isolated slab with 8 metal-atom layers built from bulk P21/c Hf0.5Zr0.5O2 in the (-101) orientation, alternating Hf and Zr planes, 5 H2O adsorbed per 35 Å² cell on each surface by r²SCAN+rVV10 (remark: not checked against measurements) → energy relative to the bulk monoclinic (P21/c) phase and free H2O at 0 K -247.7 meV per cation
a free-standing (112) film of 8 cation layers cut from tetragonal (P42/nmc) ZrO2, indexed on a 3.6 × 3.6 × 5.2 Å cell, with 5 H2O taken up on each face per 37 Å² cell by r²SCAN+rVV10 (remark: not checked against measurements; it may have no barrier to the lower form; only metastable) → energy relative to the bulk monoclinic (P21/c) phase and free H2O at 0 K -181.4 meV per cation, energy above the lowest structure found for this film 55 meV per cation